First-principles data

Compound & Symmetry & Case & Method & Remark & Result \\
\hline
MgO & Fm-3m & Na on Mg's site next to Ti on Mg's site, charge 0, spin 1/2, about Cs symmetry, nucleus: Ti with 6 O at 1.98 to 2.12 Å, part of the defect and with the most spin & HSE06 & transition-metal guests' couplings missed their lab check; much of the isotropic part may be the PAW potential's error; the orbital term is left out, and may be large & A$_{iso}$(⁴⁷Ti) 43.6 MHz \\
rutile TiO2 & P42/mnm & Os on Ti's site, charge +2, spin 1, about C2h symmetry, nucleus: Ti with 6 O at 1.84 to 2.09 Å, 3.05 Å from the atom with the most spin, mean of 2 alike & PBEsol on HSE06 geometries & hardly checked against measurements for such a metal & A$_{iso}$(⁴⁷Ti) -6.19 MHz; axial component of the ⁴⁷Ti hyperfine tensor, (A∥ − a$_{iso}$)/2 -0.75 MHz \\
AlN & - & S–Ti complex (SN–TiAl), charge 0, spin 1, about C3v symmetry, nucleus: Ti with 4 N at 2.04 to 2.42 Å and 1 S at 2.35 Å, part of the defect and with the most spin & r2SCAN on HSE06 geometries & transition-metal guests' couplings missed their lab check; much of the isotropic part may be the PAW potential's error; the orbital term is left out, and may be large; in a test radical the isotropic part was over 25% off the all-electron value & A$_{iso}$(⁴⁷Ti) 16.5 MHz \\
tetragonal SrTiO3 & I4/mcm & Cr on Ti's site, charge +1, spin 1/2, about C1 symmetry, nucleus: Ti with 6 O at 1.83 to 2.09 Å, 3.94 Å from the atom with the most spin & HSE06 & hardly checked against measurements for such a metal; some of the distortion may be the host's own & A$_{iso}$(⁴⁷Ti) 0.67 MHz; axial component of the ⁴⁷Ti hyperfine tensor, (A∥ − a$_{iso}$)/2 -0.04 MHz \\